[r2SCAN+rVV10] (101) surface of α-cristobalite SiO2 with 4.9 Q³ silanols/nm², band of the O-H stretch of OH bonded to Hf and Zr (one mode per cell) at the reacting site after the step Zr-O-H* + Hf(NMe2)4 → Zr-O-Hf(NMe2)3* + HNMe2 (earlier: ZrCl4 binds at O-H and loses Cl as HCl, then H2O replaces the grafted group's Cl with OH, releasing HCl (three times)), 1.6 nm² cell (remark: such values missed their lab check in r2SCAN+rVV10; the product may have lower forms): vibrational frequency in the harmonic approximation = 3825 cm⁻¹, anharmonic vibrational frequency in the Morse approximation = 3637 cm⁻¹, harmonic wavenumber with deuterium substituted for hydrogen = 2786 cm⁻¹